DFT results

TaGaBa₂O₆ [Fm-3m, cubic] by DFT-r2SCAN → computed minimum vertical band gap 4.419 eV
Bi₂Te₂Se, two-dimensional (2D) nanosheet, +1.6% biaxial strain in its plane by SCAN → computed minimum vertical band gap 1.233 eV